First-principles data

Ta4NiBeH (space group I222, orthorhombic) by r²SCAN -> highest zone-centre vibrational wavenumber excluding the longitudinal-optical (LO) shift 1344 cm-1, minimum optical vibrational frequency 86 cm-1, in-phase vibration frequency of H and its periodic replicas 1286 cm-1